{"formula": "ReSTe", "sg": "R3m", "xc": "r2SCAN+rVV10+SOC", "calculated bandgap [eV]": 0.00}
{"formula": "Ti2N2O", "sg": "Cmc21", "xc": "PBEsol", "electron effective mass [mₑ]": 0.93}